DFT results

## Ag2Bi2ZrO4Se2 (space group I4/mmm), +1.5% biaxial strain in the (001) plane, other dimensions held
DFT (r2SCAN) results
onset of strong absorption (10 per μm): 1.851 eV
reflectance at 589 nm: 33.15 %
refractive index at 589 nm: 3.457
refractive index at 193 nm: 1.854
extinction coefficient at 193 nm: 1.838